Calculations on a Ge atom (in GeH2; bonded to 2 H, and to 2 Ru of the surface) of reacted GeH4 (split into GeH2 (on Ru) and 2 × H (on Ru)) on clean RuAl(110) surface (coverage 1.00 per nm²) with r2SCAN on r2SCAN+rVV10 geometries (remark: other products may be lower) yield a Ge Bader charge (ground state) of 0.67 e, a Ge Bader charge (core-hole state, incl. hole charge) of 0.41 e and an adsorbate Bader electron gain in the core-hole state (overstates charge transfer) of 1.08.
Calculations on a Ge_Al-H_i pair in sapphire (Al2O3) (charge 0, atom: Ge with 1 H at 1.48 Å and 6 O at 2.02 to 2.04 Å, part of the defect) with r2SCAN meta-GGA yield a net Bader charge on Ge in the ground state of 2.21 e.
Calculations on a vacancy of Ge in diamond-cubic Ge (space group Fd-3m) (at the measured lattice, charge -4) with r2SCAN meta-GGA yield a Ge Bader charge (one atom, 1.8 Å from the defect center) of 0.12 e, a mean QTAIM charge q(Ge) of 3 atoms 2.0 Å from the centre of the defect of 0.07 e, a mean QTAIM charge q(Ge) of 3 atoms 3.8 Å from the centre of the defect of -0.03 e and a mean QTAIM charge q(Ge) of 9 atoms 3.9 Å from the centre of the defect of -0.03 e.
Calculations on a C_O-Ge_Si pair in low quartz (SiO2) (charge -2, atom: Ge with 3 O at 1.78 to 1.80 Å and 1 C at 1.81 Å, part of the defect) with r2SCAN meta-GGA yield a net Bader charge on Ge in the ground state of 2.22 e.
Calculations on the point defect As_Ge in rutile GeO2 (space group P42/mnm) (charge +1, atom: Ge with 6 O at 1.87 to 1.91 Å, 2.9 Å from the defect) with r2SCAN meta-GGA yield a net Bader charge on Ge in the ground state of 2.58 e and a change in Ge Bader charge relative to the perfect crystal of 0.00 e.